DFT results

With PBE+D3(BJ), we obtain for a sheet of 2H-SnS2 (P-3m1) (4 layers) a mean distance to the closest neighbouring atom of 2.580 angstrom, an out-of-plane distance between the outermost atoms of 20.42 angstrom and an average interlayer distance d of 5.820 angstrom.
Calculations on TiIrSi$_{2}$ (Pmn2$_{1}$) with DFT-PBE yield a formation enthalpy of -0.6 eV/atom.
Calculations on a neutral missing oxygen atom (site 8 of 8) in Al$_{2}$TaNbO$_{8}$ (Cm) (36-atom cell, from the pure elements) with DFT-PBE (remark: doubtful: it includes the strain energy of another functional's geometry) yield a defect formation enthalpy ΔH$_{f}$ of 6.2 eV.
Calculations on the (100) surface of CaBe2Ge2 (P4/nmm) (4.0 Å film) with PBEsol+D3 yield an electronic density of states near the Fermi level (within about 0.2 eV) of 0.492 states/eV per atom.
Calculations on an atomically thin sheet of W$_{2}$Se$_{3}$S (Cm) (2 layers) with rev-vdW-DF2 yield a hole eff. mass (directional harmonic avg.) of 1.319 m₀.
With PET-OMAD-S (machine-learned potential), we obtain for BaAl$_{4}$(100) surface (I4/mmm) (9.0 Å film) a surface energy of 0.8 J/m2.
Calculations on Na$_{4}$SnS$_{4}$(001) surface (P-42$_{1}$c) (13.9 Å film) with DFT (r2SCAN) yield a CBM depth below vacuum of 3.6 eV.
Calculations on the (110) surface of zinc-blende SnC (F-43m) (3.6 Å film, hydrogen-capped) with PBE0@PBE yield a calculated direct gap E$_{g}$,dir of 4.872 eV.
Calculations on the (010) surface of TiNbO4 (Cmmm) (10.1 Å film) with DFT-PBEsol yield an electron work function of 4.2 eV.
Calculations on Pt substituting for Ni in NiSi (Pmmn) (1 in 16) with DFT (r2SCAN) yield a substitution energy E$_{sub}$ of 0.0 eV.
Calculations on TaW(100) surface (Cmmm) (11.2 Å film) with DFT-PBE yield an electron work function of 4.0 eV.
Calculations on CrTiN$_{2}$(110) surface (P4/mmm) (8.3 Å film) with DFT (LDA) (remark: doubtful: it includes the strain energy of another functional's geometry) yield a surface energy of 1.7 J/m2.
Calculations on a neutral missing sulfur atom (site 3 of 3) in Mo$_{4}$S$_{3}$Se$_{5}$ (P3m1) (36-atom cell) with DFT (r2SCAN) yield a calculated maximum gap around the Fermi energy of 0.290 eV and a calculated E$_{LUMO}$ − E$_{HOMO}$ of 0.032 eV.
Calculations on InGaAlAs$_{3}$ (P3m1) with HSE06@PBE yield a calculated maximum gap around the Fermi energy of 0.892 eV and a calculated E$_{LUMO}$ − E$_{HOMO}$ of 0.892 eV.
Calculations on AgCuAl$_{2}$(11-20) surface (R3m) (8.6 Å film) with DFT (r2SCAN) yield an electron work function of 4.1 eV.
Calculations on SnGe$_{2}$Te$_{3}$(010) surface (Cm) (6.4 Å film) with DFT-PBEsol yield a calculated VBM–CBM gap of 0.5 eV.
With SevenNet-0 (machine-learned potential), we obtain for an atomically thin sheet of Pb$_{2}$Sn$_{2}$Se$_{5}$S (remark: doubtful: it includes the strain energy of another functional's geometry) a formation enthalpy of -0.4 eV/atom.
With MACE-MPA-0+D3(BJ) (machine-learned potential), we obtain for a neutral oxygen interstitial in MgZn$_{2}$O$_{3}$ (P2$_{1}$) (24-atom cell, from the pure elements) a defect formation enthalpy ΔH$_{f}$ of 1.4 eV.
With DFT-PBEsol, we obtain for Sc$_{2}$TaVO$_{8}$ (I-4) a calculated VBM–CBM gap of 2.4 eV.
Calculations on GeSi$_{2}$(001) surface (C2/m) (11.5 Å film, hydrogen-capped) with vdW-DF-cx yield an ionization energy of 4.6 eV.
With DFT-PBEsol, we obtain for a gallium-for-cadmium substitution in CdZn$_{3}$Se$_{4}$ (P-43m) (1 in 4) a cell parameter a of 5.749 angstrom, an avg. dopant–NN distance (4 neighbors) of 2.484 angstrom and a relative change in volume per atom of 0.199 %.
Calculations on Ge substituting for P (site 2 of 2) in Lu4P2S3 (P-6m2) (1 in 6) with DFT-PBE (remark: doubtful) yield a cell spin magnetic moment of 0.407 μ_B and a maximum spin magnetic moment on a single atom of 0.043 μ_B.
Calculations on a (10-10)-oriented slab of TiS (about 8 Å thick, with Se for the outermost S) with DFT (r2SCAN) yield a net magnetic moment μ of 0.3 μ_B/atom.
With MS2, we obtain for LaEuVPO$_{8}$ (I-4m2) a net magnetic moment μ of 0.5 μ_B/atom.